Computed values

With DFT (PBEsol), we obtain for ordered In₀.₅Al₀.₅P in P3m1 a lowest optical phonon at the zone centre (negative if imaginary) of 71.94 cm⁻¹, a mean lattice thermal conductivity at 300 K of 36.91 W/(m K), a lattice thermal conductivity across the c axis at 300 K of 41.64 W/(m K), a lattice thermal conductivity along the c axis at 300 K of 27.45 W/(m K) and a mean lattice thermal conductivity at 300 K with a single isotope of each element of 37.03 W/(m K).

With MACE-MPA-0 (machine-learned potential), we obtain for HfNb₂V₃N₆ in P312 a lowest optical phonon at the zone centre (negative if imaginary) of 88.71 cm⁻¹.